[LAK on r²SCAN geometries] amorphous Ga-Zn oxide (Ga:Zn = 1:5), O atom (bonded to 5 Zn at 1.92 to 2.31 Å), defect-free, quenched sample 2 (remark: such values missed their lab check; a learned potential made the glass): quadrupole coupling C_Q of ¹⁷O = -1.60 MHz
[r²SCAN] low-density amorphous InGaZnO4 (5.53 g/cm³), In atom (bonded to 6 O; 3.98 Å from the defect) at an O vacancy holding one H (charge -1; as H on metal; the missing O was bonded to 4 In; nearest metals In at 1.9 Å, In at 2.0 Å, In at 2.5 Å, In at 2.7 Å and Ga at 3.6 Å) (remark: such values missed their lab check, which had only other elements; a learned potential made the glass; metals trap two of the electrons, and in HSE06 such forms are almost never as stable as charge +1; includes a lasting rearrangement of the glass): quadrupole coupling C_Q of ¹¹⁵In = 176 MHz, field-gradient asymmetry η = 0.54
[r²SCAN + SOC] orthorhombic Au3 K1 Sn3 (space group Pmmn), relaxed using the r2SCAN functional, a the shortest axis and c the longest: ballistic conductance per area (across the (111) plane) = 0.362 ×10¹⁵ S/m²
[transition-state theory on RPBE//r²SCAN+rVV10] hydroxylated α-Al2O3(0001), with 15.3 bridging OH per nm², reaction O-H* + SiH4 → O-SiH3* + H2 (first ligand exchange), 1.37 nm² cell (remark: r2SCAN+rVV10 missed its lab check on barriers): log10 of the rate of crossing the barrier in s⁻¹ (from the gas at 1 Torr, per free site, 100 °C) = -23.2, log10 of the rate of crossing the barrier in s⁻¹ (from the gas at 1 Torr, per free site, 200 °C) = -17.8, log10 of the rate of crossing the barrier in s⁻¹ (from the gas at 1 Torr, per free site, 300 °C) = -14.3, log10 of the rate of crossing the barrier in s⁻¹ (from the gas at 1 Torr, per free site, 400 °C) = -11.8
[transition-state theory on RPBE//r²SCAN+rVV10] bare wurtzite ZnO(10-10), reaction HfCl4 → HfCl3* + Cl* (dissociative adsorption), 1.34 nm² cell (remark: r2SCAN+rVV10 missed its lab check on barriers): log10 of the rate constant of crossing the barrier in s⁻¹ (from the adsorbed state, 100 °C) = 9.2, log10 of the rate constant of crossing the barrier in s⁻¹ (from the adsorbed state, 200 °C) = 10.0, log10 of the rate constant of crossing the barrier in s⁻¹ (from the adsorbed state, 300 °C) = 10.5, log10 of the rate constant of crossing the barrier in s⁻¹ (from the adsorbed state, 400 °C) = 10.9
[transition-state theory on r²SCAN+rVV10] clean (100)-oriented TiN surface, reaction [C6H6N]* + Zr(NMe2)4 → NMe2* + [C6H6N]Zr(NMe2)3* (Zr(NMe2)4 = tetrakis(dimethylamido)zirconium) at a full inhibitor layer of aniline (bound by aniline → C6H6N* + ½ H2; 4.5 per nm²), less one molecule per cell,, cell footprint 1.78 nm², gas pressure set to 10 Pa (remark: not checked against measurements; an unconfirmed saddle; with estimated vibrations): Arrhenius activation energy of the reaction from the adsorbed state (250 °C) = 1.39 eV, log10 of the prefactor of the reaction from the adsorbed state in s⁻¹ (250 °C) = 7.4, log10 of the rate constant of the reaction from the adsorbed state in s⁻¹ (250 °C) = -5.9, log10 of the forward rate per site in s⁻¹, ignoring the reverse reaction (250 °C) = -14.4
[HSE06 on r²SCAN+rVV10 geometries] Hf0.5Zr0.5O2 in the tetragonal P42/nmc phase with 6.25% germanium substitution on the cation sublattice, in-plane lattice fixed to the polar phase's (111) plane at +1% biaxial strain, most stable orientation of this phase, one Hf15Zr15Ge2O64 special quasirandom structure (remark: not checked against measurements; the tetragonal cell is distorted, and is tetragonal only on average): highest filled level relative to the polar Pca21 film's (aligned at the anions) = -0.11 eV, lowest empty level relative to the polar Pca21 film's (aligned at the anions) = 0.28 eV
[r²SCAN + a Boltzmann size-effect model] hexagonal Laves phase ReBe2, (0001) single crystal, in-plane transport perpendicular to [11-20], fully diffuse surface scattering (p = 0) (remark: not checked against measurements; its bulk resistivity comes from a calculation that missed its lab check): square-wire resistivity at 295 K (5 nm wide) = 37.7 μΩ cm, square-wire resistivity at 295 K (10 nm wide) = 27.2 μΩ cm, square-wire resistivity at 295 K (20 nm wide) = 22.0 μΩ cm
[r²SCAN] amorphous ternary oxide containing indium and zinc in a mole ratio of 1 to 5, O atom (bonded to 4 Zn; 3.81 Å from the defect) at an O vacancy (charge +2; the missing O was bonded to 4 Zn; nearest metals Zn at 2.0 Å, Zn at 2.4 Å, Zn at 2.4 Å, Zn at 2.5 Å and Zn at 3.2 Å) (remark: not checked against measurements; a learned potential made the glass; includes a lasting rearrangement of the glass; without the cell's charged background, about 0.2 eV higher per unit of positive charge; with the core hole its sign may differ): initial-state O 1s binding-energy shift (relative to its element's mean in the defect-free film) = 0.08 eV, initial-state O 1s binding-energy shift (relative to the same atom without the defect) = -0.30 eV
[r²SCAN-D4//ωB97X-D3(BJ)] gas-phase dissociative ionization e⁻ + ZrCl3(SMe) → ZrCl3⁺ + SMe + 2 e⁻ (remark: not checked against measurements): thermochemical threshold energy at 0 K = 11.32 eV
[r²SCAN+rVV10] 180° domain wall on the (21-30) plane in wurtzite AlN, IDB* with kinks 2.5 u.c. apart, migration step = shift of the existing kinks (remark: this method missed its lab check): expansion across the wall = 4 pm
[scalar-relativistic r²SCAN] an isolated pair of neutral Na and Au atoms, lowest electronic state found: highest occupied orbital energy (1.2 Å apart) = -3.23 eV, highest occupied orbital energy (1.3 Å apart) = -3.42 eV, highest occupied orbital energy (1.4 Å apart) = -3.73 eV, highest occupied orbital energy (1.5 Å apart) = -4.10 eV, highest occupied orbital energy (1.6 Å apart) = -4.46 eV, highest occupied orbital energy (1.8 Å apart) = -4.96 eV
[r²SCAN+rVV10//rev-vdW-DF2] the reaction CH3CH(O)CH2NCH2* → CH3CH(O)CH2NCH* + H* on Ni-terminated δ-Ni2Si(100) (axes b < a < c) (remark: not checked against measurements): reaction energy (each species adsorbed separately) = -0.01 eV
[HSE06 on r²SCAN geometries] amorphous mixed oxide of indium, gallium and zinc in the atomic proportions 4:1:1, Ga atom (neighbours O at 1.79, 1.82 and 1.87 Å; nearest metal Zn at 2.74 Å; 1.77 Å from the defect) with the most spin in its sphere at an O vacancy (charge +1; the missing O was bonded to 1 In, 1 Ga and 2 Zn; nearest metals Ga at 1.8 Å, In at 2.3 Å, Zn at 2.3 Å, Zn at 2.5 Å and Zn at 3.4 Å) (remark: not checked against measurements; a learned potential made the glass; it may ionize in a larger cell; this method's Ga and In couplings were 30 to 70% too small in two measured radicals; the isotropic part lacks core polarization; this form is never the stable one in HSE06): isotropic ⁶⁹Ga hyperfine coupling = 1553 MHz, principal ⁶⁹Ga hyperfine value (smallest in size) = 1488 MHz, principal ⁶⁹Ga hyperfine value (middle in size) = 1489 MHz, principal ⁶⁹Ga hyperfine value (largest in size) = 1683 MHz
[LC-ωPBE-D3(BJ)/SMD//B3LYP-D4] Ge-Ge bond-breaking attack of HF2⁻(aq) on the GeH(GeH3)(OH)-GeH3 cluster model of germanium, extra explicit H2O: 3, etchant: 1 mol/L, pathway: direct, no adduct (remark: this method missed its lab check): Gibbs energy of the reactant complex relative to the separated reactants (25 °C) = 25.3 kJ/mol, Gibbs energy of the first transition state relative to the separated reactants (Ge-F forms and Ge-Ge breaks, 25 °C) = 136.8 kJ/mol, Gibbs energy of the intermediate relative to the separated reactants (with the bond broken and a new group on the center, 25 °C) = 130.8 kJ/mol, Gibbs energy of the second transition state relative to the separated reactants (2 H transfers, 25 °C) = 136.1 kJ/mol, Gibbs energy of the product complex relative to the separated reactants (25 °C) = 7.6 kJ/mol
[HSE06 on r²SCAN geometries] amorphous In-Ga-Zn oxide (In:Ga:Zn = 1:1:4), Zn atom (neighbours O at 1.93, 1.97 and 2.03 Å; nearest metal Zn at 2.89 Å; 1.68 Å from the defect) with the most spin in its sphere at an O vacancy (charge +1; the missing O was bonded to 1 In and 3 Zn; nearest metals Zn at 1.7 Å, Zn at 1.9 Å, In at 2.1 Å, Zn at 2.5 Å and Ga at 3.6 Å) (remark: a learned potential made the glass; it may ionize in a larger cell; this form is never the stable one in HSE06): net s spin on the atom (in its PAW sphere) = 0.056 electrons, net p spin on the atom (in its PAW sphere) = 0.044 electrons, net d spin on the atom (in its PAW sphere) = 0.010 electrons
[r²SCAN] one F atom replacing one O atom in amorphous In-Ga-Zn oxide (In:Ga:Zn atomic ratio 2:2:1), In–O bond distances of 2.04, 2.06 and 2.07 Å at this oxygen site before the defect is introduced (remark: a learned potential made the glass; not checked against measurements; one site in one model; in a larger cell the conduction band may take its electrons): transition level below conduction band (+1/-1) = -0.93 eV
[ωB97M-V//ωB97X-D3(BJ)] the gas-phase dissociative ionization e⁻ + BMe2(PH3) → BMe2⁺ + PH3 + 2 e⁻ (remark: not checked against measurements): thermochemical threshold energy at 0 K = 6.73 eV
[HSE06] cubic Y2O3 (space group Ia-3), yttrium vacancy, ground-state structure at each charge state q (remark: the supercell may bias an open shell's anisotropy; not checked against measurements): lowest principal value of the elastic dipole (positive if it expands the crystal) (charge 0) = -3.2 eV, middle principal value of the elastic dipole (positive if it expands the crystal) (charge 0) = 7.6 eV, highest principal value of the elastic dipole (positive if it expands the crystal) (charge 0) = 9.8 eV
[r²SCAN+rVV10] fluorinated monoclinic HfO2(-111), with 18.3 F per nm², ligand transfer F* + HI → I* + HF, which hands I to a top Hf atom (originally bonded to 5 F and 3 O), 1.31 nm² cell (remark: the starting site has a lower form; the surface is metastable, as it has a lower form): Bader charge of the reacting Hf atom at the transition state = 2.78 e, Bader charge of the reacting F atom at the transition state = -0.74 e, Bader charge of the reacting H atom at the transition state = 0.77 e, Bader charge of the reacting I atom at the transition state = -0.53 e
[HSE06 ΔSCF on r²SCAN geometries] anatase TiO2 (space group I41/amd), vacancy of O, charge +2, atom: Ti with 5 O at 1.80 to 1.93 Å, 1.8 Å from the defect (remark: such values missed their lab check, which had only other elements): core-level Ti 2p binding-energy shift (relative to the perfect crystal) = -0.27 eV
[PW6B95-D3(BJ)//ωB97X-D3(BJ)] the gas-phase protolysis Pt(MeCp)(CH3)3 + HCOOH → Pt(HCOO)(CH3)3 + MeCpH, MeCpH: 1-methylcyclopentadiene (remark: the same calculation in ωB97M-V missed its lab check on transition metals' reaction enthalpies): reaction enthalpy at 298 K = 52.8 kJ/mol
[ωB97M-V//ωB97X-D3(BJ)] encounter complex for gas-phase conversion of MoOCl3 and SiH(CH3)3 into MoH(O)Cl2 and SiCl(CH3)3 by ligand exchange, in the doublet electronic state (remark: not checked against measurements): enthalpy at 298 K relative to the separated reactants = -52.9 kJ/mol
[r²SCAN+rVV10//rev-vdW-DF2] cyclo-CH2CH2CH2CH2CH2CH2CHCH adsorbed on Ru(0001) (remark: the same calculation in rev-vdW-DF2 missed its lab check): adsorption energy (negative if bound) = -2.25 eV, formation energy (against CH4(g) and H2(g)) = 5.48 eV